Simulation summary

| compound | symmetry | functional | valence spin splitting [meV] | valence spin splitting coefficient α [eV Å] | conduction spin splitting [meV] | conduction spin splitting coefficient α [eV Å] |
|---|---|---|---|---|---|---|
| C3H7ClN8 | P-1 | r²SCAN + spin-orbit coupling | 0.00 | 0.00 | 0.00 | 0.00 |